Calculated properties

2H-phase WS2 (P63/mmc) with 6.25% substitution of Se for S (dopant density 2.3×10²¹ cm⁻³), bulk layered material, ordered neutral dopants, lattice constants fixed at pristine r2SCAN+rVV10 values, SOC neglected; LAK on r2SCAN+rVV10 geometries (remark: not checked against measurements); energy of the conduction valley at 0.25 along K→H above the CBM, undoped host: 0.162 eV; Δ(E_valley − E_CBM) on doping for the conduction valley at fraction 0.25 from K toward H: 0.064 eV